First-principles data

Q: What does DFT-r2SCAN give for FeNiRh₂ [No. 123]?
A: The ⟨V_Bader⟩(Fe) is 10.0 Å3, the ⟨V_Bader⟩(Ni) is 10.9 Å3 and the ⟨V_Bader⟩(Rh) is 15.1 Å3.

Task: estimate the DFT-r2SCAN result for PdRh₅Te₈ [No. 216].
Answer: ⟨V_Bader⟩(Pd) 23.8 Å3, ⟨V_Bader⟩(Rh) 18.9 Å3 and ⟨V_Bader⟩(Te) 27.1 Å3

Task: estimate the r2SCAN+rVV10 result for Tl₃AlBr₆ [No. 36].
Answer: ⟨V_Bader⟩(Tl) 33.8 Å3, ⟨V_Bader⟩(Al) 5.3 Å3 and ⟨V_Bader⟩(Br) 41.3 Å3

Task: estimate the r2SCAN+rVV10 result for Pu₃I₇Cl [No. 156].
Answer: ⟨V_Bader⟩(Pu) 23.4 Å3, ⟨V_Bader⟩(I) 51.2 Å3 and ⟨V_Bader⟩(Cl) 33.9 Å3

Task: estimate the r2SCAN+rVV10 result for CsNaAl₂Cl₈ [No. 148].
Answer: ⟨V_Bader⟩(Cs) 36.9 Å3, ⟨V_Bader⟩(Na) 9.4 Å3, ⟨V_Bader⟩(Al) 4.5 Å3 and ⟨V_Bader⟩(Cl) 34.2 Å3

Q: What does DFT-r2SCAN give for Ba8Ni2Au [C2/m]?
A: The ⟨V_Bader⟩(Ba) is 49.7 Å3, the ⟨V_Bader⟩(Ni) is 41.3 Å3 and the ⟨V_Bader⟩(Au) is 54.5 Å3.

Q: What does DFT-r2SCAN give for Mg₈PdBi₂ [No. 12]?
A: The ⟨V_Bader⟩(Mg) is 12.6 Å3, the ⟨V_Bader⟩(Pd) is 57.7 Å3 and the ⟨V_Bader⟩(Bi) is 55.1 Å3.

Q: What does DFT-r2SCAN give for Mo₃Al₂Si₄ [No. 5]?
A: The ⟨V_Bader⟩(Mo) is 17.3 Å3, the ⟨V_Bader⟩(Al) is 6.2 Å3 and the ⟨V_Bader⟩(Si) is 15.2 Å3.

Q: What does r2SCAN+U give for V₁₂O₂₉ [No. 2]?
A: The ⟨V_Bader⟩(V) is 6.8 Å3 and the ⟨V_Bader⟩(O) is 14.1 Å3.

Q: What does r2SCAN+U+rVV10 give for CsCaTiBr₆ [No. 5]?
A: The ⟨V_Bader⟩(Cs) is 39.5 Å3, the ⟨V_Bader⟩(Ca) is 13.6 Å3, the ⟨V_Bader⟩(Ti) is 10.4 Å3 and the ⟨V_Bader⟩(Br) is 40.6 Å3.

Task: estimate the DFT-r2SCAN result for BaAlTaO₅ [No. 15].
Answer: ⟨V_Bader⟩(Ba) 23.1 Å3, ⟨V_Bader⟩(Al) 3.7 Å3, ⟨V_Bader⟩(Ta) 9.0 Å3 and ⟨V_Bader⟩(O) 15.4 Å3

Q: What does DFT-r2SCAN give for Zr₅PtZn₄ [No. 123]?
A: The ⟨V_Bader⟩(Zr) is 16.1 Å3, the ⟨V_Bader⟩(Pt) is 24.5 Å3 and the ⟨V_Bader⟩(Zn) is 19.7 Å3.